{"compound": "gaseous Ta(NEtMe)", "system": "name: (ethylmethylamido)tantalum", "method": "G0W0@ωB97X-D3(BJ)//ωB97X-D3(BJ)", "remark": "not checked against measurements", "E_B of occupied level 13 (numbered from the HOMO, degenerate levels grouped) [eV]": 15.9, "E_B of occupied level 14 (numbered from the HOMO, degenerate levels grouped) [eV]": 16.3, "E_B of occupied level 15 (numbered from the HOMO, degenerate levels grouped) [eV]": 19.4, "E_B of occupied level 16 (numbered from the HOMO, degenerate levels grouped) [eV]": 21.9, "E_B of occupied level 17 (numbered from the HOMO, degenerate levels grouped) [eV]": 24.0, "E_B of occupied level 18 (numbered from the HOMO, degenerate levels grouped) [eV]": 27.5}
{"compound": "gaseous Zr(NEtMe)4", "system": "name: tetrakis(ethylmethylamido)zirconium (TEMAZ)", "method": "G0W0@ωB97X-D3(BJ)//ωB97X-D3(BJ)", "remark": "not checked against measurements", "E_B of occupied level 13 (numbered from the HOMO, degenerate levels grouped) [eV]": 14.4, "E_B of occupied level 14 (numbered from the HOMO, degenerate levels grouped) [eV]": 14.8, "E_B of occupied level 15 (numbered from the HOMO, degenerate levels grouped) [eV]": 15.2, "E_B of occupied level 16 (numbered from the HOMO, degenerate levels grouped) [eV]": 15.7, "E_B of occupied level 17 (numbered from the HOMO, degenerate levels grouped) [eV]": 16.0, "E_B of occupied level 18 (numbered from the HOMO, degenerate levels grouped) [eV]": 18.9}
{"compound": "gaseous Ag(allyl)", "system": "name: (allyl)silver", "method": "G0W0@ωB97X-D3(BJ)//ωB97X-D3(BJ)", "remark": "not checked against measurements", "E_B of occupied level 13 (numbered from the HOMO, degenerate levels grouped) [eV]": 24.1}
{"compound": "gaseous PtOF2", "system": "name: difluorooxoplatinum", "method": "G0W0@ωB97X-D3(BJ)//ωB97X-D3(BJ)", "remark": "not checked against measurements", "E_B of occupied level 13 (numbered from the HOMO, degenerate levels grouped) [eV]": 16.7, "E_B of occupied level 14 (numbered from the HOMO, degenerate levels grouped) [eV]": 17.4, "E_B of occupied level 15 (numbered from the HOMO, degenerate levels grouped) [eV]": 17.4, "E_B of occupied level 16 (numbered from the HOMO, degenerate levels grouped) [eV]": 18.0, "E_B of occupied level 17 (numbered from the HOMO, degenerate levels grouped) [eV]": 18.1, "E_B of occupied level 18 (numbered from the HOMO, degenerate levels grouped) [eV]": 30.3}
{"compound": "gaseous NiCl2(SMe2)", "system": "name: dichloro(dimethyl sulfide)nickel", "method": "G0W0@ωB97X-D3(BJ)//ωB97X-D3(BJ)", "remark": "not checked against measurements", "E_B of occupied level 13 (numbered from the HOMO, degenerate levels grouped) [eV]": 11.9, "E_B of occupied level 14 (numbered from the HOMO, degenerate levels grouped) [eV]": 12.8, "E_B of occupied level 15 (numbered from the HOMO, degenerate levels grouped) [eV]": 12.9, "E_B of occupied level 16 (numbered from the HOMO, degenerate levels grouped) [eV]": 13.2, "E_B of occupied level 17 (numbered from the HOMO, degenerate levels grouped) [eV]": 13.5, "E_B of occupied level 18 (numbered from the HOMO, degenerate levels grouped) [eV]": 13.9}
{"compound": "gaseous ScCl2(NHMe)", "system": "name: dichloro(methylamido)scandium", "method": "G0W0@ωB97X-D3(BJ)//ωB97X-D3(BJ)", "remark": "not checked against measurements", "E_B of occupied level 13 (numbered from the HOMO, degenerate levels grouped) [eV]": 27.0, "E_B of occupied level 14 (numbered from the HOMO, degenerate levels grouped) [eV]": 39.7}
{"compound": "gaseous TaF4(SMe)", "system": "name: tetrafluoro(methanethiolato)tantalum", "method": "G0W0@ωB97X-D3(BJ)//ωB97X-D3(BJ)", "remark": "not checked against measurements", "E_B of occupied level 13 (numbered from the HOMO, degenerate levels grouped) [eV]": 16.8, "E_B of occupied level 14 (numbered from the HOMO, degenerate levels grouped) [eV]": 17.1, "E_B of occupied level 15 (numbered from the HOMO, degenerate levels grouped) [eV]": 17.2, "E_B of occupied level 16 (numbered from the HOMO, degenerate levels grouped) [eV]": 17.6, "E_B of occupied level 17 (numbered from the HOMO, degenerate levels grouped) [eV]": 20.9, "E_B of occupied level 18 (numbered from the HOMO, degenerate levels grouped) [eV]": 24.9}
{"compound": "gaseous CuCl(PF3)", "system": "name: chloro(trifluorophosphine)copper", "method": "G0W0@ωB97X-D3(BJ)//ωB97X-D3(BJ)", "remark": "not checked against measurements", "E_B of occupied level 13 (numbered from the HOMO, degenerate levels grouped) [eV]": 24.0, "E_B of occupied level 14 (numbered from the HOMO, degenerate levels grouped) [eV]": 39.9}
{"compound": "gaseous PtBr(CO)2", "system": "name: bromodicarbonylplatinum", "method": "G0W0@ωB97X-D3(BJ)//ωB97X-D3(BJ)", "remark": "not checked against measurements", "E_B of occupied level 13 (numbered from the HOMO, degenerate levels grouped) [eV]": 17.4, "E_B of occupied level 14 (numbered from the HOMO, degenerate levels grouped) [eV]": 17.7, "E_B of occupied level 15 (numbered from the HOMO, degenerate levels grouped) [eV]": 20.2, "E_B of occupied level 16 (numbered from the HOMO, degenerate levels grouped) [eV]": 20.4, "E_B of occupied level 17 (numbered from the HOMO, degenerate levels grouped) [eV]": 23.2, "E_B of occupied level 18 (numbered from the HOMO, degenerate levels grouped) [eV]": 36.2}
{"compound": "gaseous CH2(SiMe3)2", "system": "name: bis(trimethylsilyl)methane", "method": "G0W0@ωB97X-D3(BJ)//ωB97X-D3(BJ)", "remark": "not checked against measurements", "E_B of occupied level 13 (numbered from the HOMO, degenerate levels grouped) [eV]": 21.4, "E_B of occupied level 14 (numbered from the HOMO, degenerate levels grouped) [eV]": 21.9, "E_B of occupied level 15 (numbered from the HOMO, degenerate levels grouped) [eV]": 23.0}
{"compound": "gaseous SnH2Et", "system": "name: ethyldihydridotin", "method": "G0W0@ωB97X-D3(BJ)//ωB97X-D3(BJ)", "remark": "not checked against measurements", "E_B of occupied level 13 (numbered from the HOMO, degenerate levels grouped) [eV]": 24.2}
{"compound": "gaseous Ru(CO)3(PMe3)", "system": "name: tricarbonyl(trimethylphosphine)ruthenium", "method": "G0W0@ωB97X-D3(BJ)//ωB97X-D3(BJ)", "remark": "not checked against measurements", "E_B of occupied level 13 (numbered from the HOMO, degenerate levels grouped) [eV]": 16.0, "E_B of occupied level 14 (numbered from the HOMO, degenerate levels grouped) [eV]": 17.9, "E_B of occupied level 15 (numbered from the HOMO, degenerate levels grouped) [eV]": 18.4, "E_B of occupied level 16 (numbered from the HOMO, degenerate levels grouped) [eV]": 18.6, "E_B of occupied level 17 (numbered from the HOMO, degenerate levels grouped) [eV]": 23.1, "E_B of occupied level 18 (numbered from the HOMO, degenerate levels grouped) [eV]": 25.0}
{"compound": "gaseous Si(OH)(OEt)2", "system": "name: diethoxo(hydroxo)silicon", "method": "G0W0@ωB97X-D3(BJ)//ωB97X-D3(BJ)", "remark": "not checked against measurements", "E_B of occupied level 13 (numbered from the HOMO, degenerate levels grouped) [eV]": 15.0, "E_B of occupied level 14 (numbered from the HOMO, degenerate levels grouped) [eV]": 16.1, "E_B of occupied level 15 (numbered from the HOMO, degenerate levels grouped) [eV]": 16.3, "E_B of occupied level 16 (numbered from the HOMO, degenerate levels grouped) [eV]": 16.5, "E_B of occupied level 17 (numbered from the HOMO, degenerate levels grouped) [eV]": 17.1, "E_B of occupied level 18 (numbered from the HOMO, degenerate levels grouped) [eV]": 18.6}
{"compound": "gaseous Ru(PF3)2", "system": "name: bis(trifluorophosphine)ruthenium", "method": "G0W0@ωB97X-D3(BJ)//ωB97X-D3(BJ)", "remark": "not checked against measurements; a ground state's spin is unsure", "E_B of occupied level 13 (numbered from the HOMO, degenerate levels grouped) [eV]": 19.0, "E_B of occupied level 14 (numbered from the HOMO, degenerate levels grouped) [eV]": 22.2, "E_B of occupied level 15 (numbered from the HOMO, degenerate levels grouped) [eV]": 37.8, "E_B of occupied level 16 (numbered from the HOMO, degenerate levels grouped) [eV]": 39.3}
{"compound": "gaseous Si(OMe)2(OtBu)", "system": "name: (tert-butoxo)dimethoxosilicon", "method": "G0W0@ωB97X-D3(BJ)//ωB97X-D3(BJ)", "remark": "not checked against measurements", "E_B of occupied level 13 (numbered from the HOMO, degenerate levels grouped) [eV]": 15.6, "E_B of occupied level 14 (numbered from the HOMO, degenerate levels grouped) [eV]": 15.8, "E_B of occupied level 15 (numbered from the HOMO, degenerate levels grouped) [eV]": 16.4, "E_B of occupied level 16 (numbered from the HOMO, degenerate levels grouped) [eV]": 17.4, "E_B of occupied level 17 (numbered from the HOMO, degenerate levels grouped) [eV]": 19.2, "E_B of occupied level 18 (numbered from the HOMO, degenerate levels grouped) [eV]": 22.4}
{"compound": "gaseous Ir(C5Me5)(CO)", "system": "name: carbonyl(pentamethylcyclopentadienyl)iridium", "method": "G0W0@ωB97X-D3(BJ)//ωB97X-D3(BJ)", "remark": "not checked against measurements; a ground state's spin is unsure", "E_B of occupied level 13 (numbered from the HOMO, degenerate levels grouped) [eV]": 12.1, "E_B of occupied level 14 (numbered from the HOMO, degenerate levels grouped) [eV]": 12.3, "E_B of occupied level 15 (numbered from the HOMO, degenerate levels grouped) [eV]": 13.1, "E_B of occupied level 16 (numbered from the HOMO, degenerate levels grouped) [eV]": 13.6, "E_B of occupied level 17 (numbered from the HOMO, degenerate levels grouped) [eV]": 14.2, "E_B of occupied level 18 (numbered from the HOMO, degenerate levels grouped) [eV]": 14.6}
{"compound": "gaseous Si(iPr)3", "system": "name: triisopropylsilicon", "method": "G0W0@ωB97X-D3(BJ)//ωB97X-D3(BJ)", "remark": "not checked against measurements", "E_B of occupied level 13 (numbered from the HOMO, degenerate levels grouped) [eV]": 16.2, "E_B of occupied level 14 (numbered from the HOMO, degenerate levels grouped) [eV]": 19.0, "E_B of occupied level 15 (numbered from the HOMO, degenerate levels grouped) [eV]": 19.6, "E_B of occupied level 16 (numbered from the HOMO, degenerate levels grouped) [eV]": 22.2, "E_B of occupied level 17 (numbered from the HOMO, degenerate levels grouped) [eV]": 24.6}
{"compound": "gaseous BMe2(NHtBu)", "system": "name: (tert-butylamino)dimethylborane", "method": "G0W0@ωB97X-D3(BJ)//ωB97X-D3(BJ)", "E_B of occupied level 13 (numbered from the HOMO, degenerate levels grouped) [eV]": 16.9, "E_B of occupied level 14 (numbered from the HOMO, degenerate levels grouped) [eV]": 18.7}
{"compound": "gaseous AlMe(NHtBu)", "system": "name: (tert-butylamido)(methyl)aluminium", "method": "G0W0@ωB97X-D3(BJ)//ωB97X-D3(BJ)", "remark": "not checked against measurements", "E_B of occupied level 13 (numbered from the HOMO, degenerate levels grouped) [eV]": 16.0, "E_B of occupied level 14 (numbered from the HOMO, degenerate levels grouped) [eV]": 18.3, "E_B of occupied level 15 (numbered from the HOMO, degenerate levels grouped) [eV]": 21.7, "E_B of occupied level 16 (numbered from the HOMO, degenerate levels grouped) [eV]": 22.3, "E_B of occupied level 17 (numbered from the HOMO, degenerate levels grouped) [eV]": 23.9, "E_B of occupied level 18 (numbered from the HOMO, degenerate levels grouped) [eV]": 27.1}
{"compound": "gaseous Cu(acac)(py)", "system": "name: (acetylacetonato)(pyridine)copper", "method": "G0W0@ωB97X-D3(BJ)//ωB97X-D3(BJ)", "remark": "not checked against measurements", "E_B of occupied level 13 (numbered from the HOMO, degenerate levels grouped) [eV]": 13.0, "E_B of occupied level 14 (numbered from the HOMO, degenerate levels grouped) [eV]": 13.6, "E_B of occupied level 15 (numbered from the HOMO, degenerate levels grouped) [eV]": 13.6, "E_B of occupied level 16 (numbered from the HOMO, degenerate levels grouped) [eV]": 13.8, "E_B of occupied level 17 (numbered from the HOMO, degenerate levels grouped) [eV]": 14.4, "E_B of occupied level 18 (numbered from the HOMO, degenerate levels grouped) [eV]": 15.2}
{"compound": "gaseous IrCp(cod)", "system": "name: (1,5-cyclooctadiene)(cyclopentadienyl)iridium", "method": "G0W0@ωB97X-D3(BJ)//ωB97X-D3(BJ)", "remark": "not checked against measurements", "E_B of occupied level 13 (numbered from the HOMO, degenerate levels grouped) [eV]": 14.1, "E_B of occupied level 14 (numbered from the HOMO, degenerate levels grouped) [eV]": 14.8, "E_B of occupied level 15 (numbered from the HOMO, degenerate levels grouped) [eV]": 15.2, "E_B of occupied level 16 (numbered from the HOMO, degenerate levels grouped) [eV]": 16.1, "E_B of occupied level 17 (numbered from the HOMO, degenerate levels grouped) [eV]": 16.7, "E_B of occupied level 18 (numbered from the HOMO, degenerate levels grouped) [eV]": 17.7}
{"compound": "gaseous Cu(vtms)", "system": "name: (vinyltrimethylsilane)copper", "method": "G0W0@ωB97X-D3(BJ)//ωB97X-D3(BJ)", "remark": "not checked against measurements", "E_B of occupied level 13 (numbered from the HOMO, degenerate levels grouped) [eV]": 15.7, "E_B of occupied level 14 (numbered from the HOMO, degenerate levels grouped) [eV]": 16.7, "E_B of occupied level 15 (numbered from the HOMO, degenerate levels grouped) [eV]": 19.5, "E_B of occupied level 16 (numbered from the HOMO, degenerate levels grouped) [eV]": 22.2, "E_B of occupied level 17 (numbered from the HOMO, degenerate levels grouped) [eV]": 23.1, "E_B of occupied level 18 (numbered from the HOMO, degenerate levels grouped) [eV]": 24.7}
{"compound": "gaseous Ti(OiPr)3", "system": "name: triisopropoxotitanium", "method": "G0W0@ωB97X-D3(BJ)//ωB97X-D3(BJ)", "remark": "not checked against measurements", "E_B of occupied level 13 (numbered from the HOMO, degenerate levels grouped) [eV]": 16.1, "E_B of occupied level 14 (numbered from the HOMO, degenerate levels grouped) [eV]": 19.0, "E_B of occupied level 15 (numbered from the HOMO, degenerate levels grouped) [eV]": 19.2, "E_B of occupied level 16 (numbered from the HOMO, degenerate levels grouped) [eV]": 22.4, "E_B of occupied level 17 (numbered from the HOMO, degenerate levels grouped) [eV]": 24.2, "E_B of occupied level 18 (numbered from the HOMO, degenerate levels grouped) [eV]": 29.7}
{"compound": "gaseous SiH3(iPr-amd)", "system": "name: (N,N'-diisopropylacetamidinato)silane", "method": "G0W0@ωB97X-D3(BJ)//ωB97X-D3(BJ)", "E_B of occupied level 13 (numbered from the HOMO, degenerate levels grouped) [eV]": 14.6, "E_B of occupied level 14 (numbered from the HOMO, degenerate levels grouped) [eV]": 15.2, "E_B of occupied level 15 (numbered from the HOMO, degenerate levels grouped) [eV]": 15.4, "E_B of occupied level 16 (numbered from the HOMO, degenerate levels grouped) [eV]": 15.8, "E_B of occupied level 17 (numbered from the HOMO, degenerate levels grouped) [eV]": 16.8, "E_B of occupied level 18 (numbered from the HOMO, degenerate levels grouped) [eV]": 16.8}